First-principles data

1. pristine Ru(0001), (2,4-dimethylpentadienyl)(ethylcyclopentadienyl)ruthenium adsorbed on a full inhibitor layer of butanethiol (bound by BuSH → C4H9S* + ½ H2; 5.7 per nm²), less one molecule per cell,, 1.57 nm² cell, gas at 10 Pa: transition-state theory on rev-vdW-DF2//r2SCAN+rVV10 (remark: not checked against measurements; with estimated vibrations) log10(equilibrium coverage) of the molecularly adsorbed species at 250 °C, as a fraction of sites and with reactions neglected -10.5
2. bare W(110), HfCl4 adsorbed on a full inhibitor layer of 1,2-ethanedithiol (bound by ethanedithiol → C2H4* + 2 S* + H2; 2.0 per nm²), 1.48 nm² cell, gas at 10 Pa: transition-state theory on r2SCAN+rVV10 (remark: not checked against measurements; the inhibitors move aside, over an unknown barrier; with estimated vibrations) log10(equilibrium coverage) of the molecularly adsorbed species at 250 °C, as a fraction of sites and with reactions neglected -3.7
3. a-SiO2 with an OH site density of 4.1 sites/nm², tricarbonyl(trimethylenemethane)ruthenium adsorbed on a full inhibitor layer of HCOOH (bound by HCOOH + OH* → CHO2* + H2O; 4.1 per nm²), 1.45 nm² cell, gas at 10 Pa: transition-state theory on rev-vdW-DF2//r2SCAN+rVV10 (remark: not checked against measurements; one patch of a glass that a learned potential made; the slab has a lower form; with estimated vibrations) log10(equilibrium coverage) of the molecularly adsorbed species at 250 °C, as a fraction of sites and with reactions neglected -10.0
4. amorphous Si3N4 surface with 4.3 NH2 nm⁻² and 4.3 NH nm⁻², tetrakis(dimethylamido)molybdenum adsorbed on a full inhibitor layer of acetylacetone (enol) (bound by Hacac + NH2* → C5H7O2* + NH3; 3.4 per nm²), less one molecule per cell,, 1.16 nm² cell, gas at 10 Pa: transition-state theory on rev-vdW-DF2//r2SCAN+rVV10 (remark: not checked against measurements; one patch of a glass that a learned potential made; the slab has a lower form; with estimated vibrations) log10(equilibrium coverage) of the molecularly adsorbed species at 250 °C, as a fraction of sites and with reactions neglected -6.4